Calculated properties

Hf2CuLi3Se6 (C2/m, no. 12) by HSE → calculated Eg (direct) 1.33 eV, calculated Eg (with SOC) 1.33 eV, calculated direct band gap with SOC 1.33 eV
Rb2AlBr5 (I4mm) by r2SCAN+rVV10 → electron effective mass in the ab plane 0.45 m0, me* along c 0.63 m0